Computed values

| Compound | Space group | System | Functional | Remark | Result |
|---|---|---|---|---|---|
| gas-phase dissociative electron attachment e⁻ + Mo(PMe3)2 → Mo(PMe3)⁻ + PMe3 | - | - | PBE0-D3(BJ)//ωB97X-D3(BJ) | not checked against measurements | thermodynamic threshold energy at 0 K 0.85 eV |
| crystalline germanium (Fd-3m) with 3.4×10²⁰ cm⁻³ of arsenic impurities occupying 0.781% of the lattice sites | - | neutral dopants arranged periodically, fixed undoped r2SCAN cell, without spin-orbit interaction, E_c evaluated at L | LAK on r²SCAN geometries | not checked against measurements | change in VBM energy due to doping, with the host atom cores as reference -0.029 eV; Bloch spectral weight of the VB edge 99 %; fraction of the valence band edge state on arsenic 0.6 %; shift of the conduction band minimum on doping, referenced to the host atomic cores -0.055 eV; spectral weight retained by the conduction band edge 96 %; proportion of the CBM wavefunction residing on As 1.7 % |
| gaseous Mn(O2CH) | - | name: (formato)manganese | binary-encounter-Bethe (BEB) theory on Hartree-Fock orbitals with an ωB97M-V threshold | not checked against measurements; Hartree-Fock's electronic state may differ from DFT's | total ionization cross section at an incident electron energy of 50 eV 6.92 Å²; total ionization cross section at an incident electron energy of 70 eV 7.54 Å²; total ionization cross section at an incident electron energy of 100 eV 7.64 Å²; total ionization cross section at an incident electron energy of 200 eV 6.60 Å²; total ionization cross section at an incident electron energy of 500 eV 4.22 Å²; total ionization cross section at an incident electron energy of 1000 eV 2.66 Å² |
| cubic RuAl | Pm-3m | free-standing 1.05 nm thick (110) film, 5 layers of atoms, upper face decorated with ordered nitrogen adatoms at an areal density of 7.9 nm⁻² | r2SCAN | magnetic here, unlike the bulk, perhaps spuriously | vertical distance of nitrogen above the slab's uppermost atom 1.00 Å; minimum distance between adsorbed N and its nearest Al neighbor 1.90 Å; minimum distance between adsorbed N and its nearest Ru neighbor 1.91 Å |
| cubic Ag | Fm-3m | free-standing 3.08 nm thick (100) film, thickness of 15 atomic planes | r2SCAN | - | relaxed interlayer spacing d_1,2 (layers numbered from the top) 2.009 Å; relaxed interlayer spacing d_2,3 (layers numbered from the top) 2.057 Å; relaxed interlayer spacing d_3,4 (layers numbered from the top) 2.057 Å |
| bixbyite In2O3 | Ia-3 | interstitial F next to interstitial F, charge -1, spin 1/2, about C1 symmetry, nucleus: In with 1 F at 2.16 Å and 6 O at 2.16 to 2.26 Å, 2.16 Å from the atom with the most spin | PBEsol on HSE06 geometries | the isotropic part lacks core polarization | A_iso(¹¹⁵In) -79.4 MHz; ¹¹⁵In anisotropic HF coupling A_aniso (A∥ = A_iso + 2A_aniso) -1.24 MHz |
| a free-standing (100) film of 8 cation layers cut from tetragonal (P42/nmc) HfO2 | - | indexed on a 3.6 × 3.6 × 5.2 Å cell, with 1 H2O taken up on each face per 37 Å² cell | r²SCAN on r²SCAN+rVV10 geometries | not checked against measurements | parent bulk phase energy with the monoclinic (P21/c) bulk set to zero 147.5 meV per cation |
| gas-phase reaction GeMe3(OtBu) → GeMe3 + OtBu | - | - | a collision-limit estimate on ωB97M(2)//PBE0-D3(BJ) | not checked against measurements | log10 of an upper bound on the high-pressure rate constant in s⁻¹ at 200 °C -24.5; log10 of an upper bound on the high-pressure rate constant in s⁻¹ at 300 °C -16.8; log10 of an upper bound on the high-pressure rate constant in s⁻¹ at 400 °C -11.4 |
| cubic MgO | Fm-3m | lithium interstitial (Li_i), N_defect = 1e20 cm^-3, charge state +1, free-carrier scattering omitted | HSE06 (partly with r²SCAN force constants) + T-matrix and Boltzmann transport | the same calculation in r2SCAN missed its lab check on dopants that give free carriers; the defect's scattering is probably a little low | κ_lat at 300 K with boundary scattering (L = 20 nm) 16.2 W/m-K; κ_lat at 300 K with boundary scattering (L = 100 nm) 25.3 W/m-K; κ_lat at 300 K with boundary scattering (L = 1000 nm) 34.6 W/m-K |
| clean ruthenium (0001) surface | - | reaction MoF6 → MoF5* + F*, supercell area 1.01 nm², p_gas = 10 Pa | transition-state theory on r²SCAN+rVV10 | this method missed its lab check on sticking probabilities | E_a(from adsorbed state, 250 °C) in the Arrhenius rate law 0.05 eV; log10 A (s⁻¹), reaction from the adsorbed state, 250 °C 12.7; base-10 logarithm of the unimolecular rate constant from the adsorbed state in s⁻¹ at 250 °C 12.3; log10 of the backward rate constant (s⁻¹) at 250 °C 6.3; log10 γ (γ = reaction probability per collision) at 250 °C 0.0 |
| the reaction CH2C(N)CH2O* → CH2C(N)CHO* + H* on Cu(111) | - | - | harmonic transition-state theory on r²SCAN+rVV10//rev-vdW-DF2 | the same calculation in rev-vdW-DF2 missed its lab check on barriers | base-10 logarithm of the forward reaction rate constant in s⁻¹ at 200 °C 4.0; base-10 logarithm of the forward reaction rate constant in s⁻¹ at 300 °C 5.7; base-10 logarithm of the forward reaction rate constant in s⁻¹ at 400 °C 6.8; log10 k_b (s⁻¹ per site, unit coverages) at 300 °C 5.3 |
| an O vacancy near the interface of amorphous HfO2 on amorphous InGaZn4O7 | - | 2.0 Å into the amorphous InGaZn4O7 from interface 2, at a site bonded to 1 Ga + 1 In + 2 Zn | HSE06 | one site in one model; this method missed its lab check | isotropic Ga-69 hyperfine coupling constant of the atom with the largest spin density, charge state +1 1775.9 MHz |
| TiN (100), bare | - | reaction [C6H6N]* + Mo(C6H6)2 → [C6H6N]Mo(C6H6)* + C6H6 at a full inhibitor layer of aniline (bound by aniline → C6H6N* + ½ H2; 4.5 per nm²), less one molecule per cell,, 1.78 nm² of surface per supercell | optB88-vdW//r²SCAN+rVV10 | not checked against measurements; a structure isn't fully relaxed; other bonds change too | reaction energy including product desorption, relative to the separated reactants 1.15 eV |
| cubic Mo | Im-3m | oxygen interstitial (O_i), O absorbed from O2 gas into its preferred site, coordinated to 6 Mo | RPBE on rescaled r²SCAN geometries | the same calculation in r2SCAN missed its lab check on heats of solution | heat of solution without zero-point correction 0.30 eV; zero-point-corrected dissolution energy (zero-point term from r²SCAN) 0.31 eV |
| wurtzite GaN | - | oxygen interstitial (O_i), μ_tot(q = +1) = 1 μB, μ_tot(q = 0) = 0 μB | HISS | the same atoms are lower as another defect; such barriers missed their lab check, and real ones can be far lower | Marcus-theory energy barrier to hole capture, initial charge 0 0.03 eV |
| reaction intermediate of ZrCl4 + AlH(CH3)2 → ZrHCl3 + Al(CH3)2Cl (ligand exchange, gas phase) | - | in the singlet state, with the new bonds and those yet to be cleaved | PW6B95-D3(BJ)//ωB97X-D3(BJ) | not checked against measurements | relative enthalpy ΔH at 298 K (isolated reactants taken as zero) -103.0 kJ/mol |